We ran PBEsol on a (001)-oriented SrLa2SnO6 surface (P21/c) (slab thickness = 12.0 Å) and found that its ionization energy is 5.05 eV.
When Y5SnSe4 (I4/m) is calculated with r²SCAN, the lattice constant a is 9.283 Å and the lattice constant c is 5.867 Å.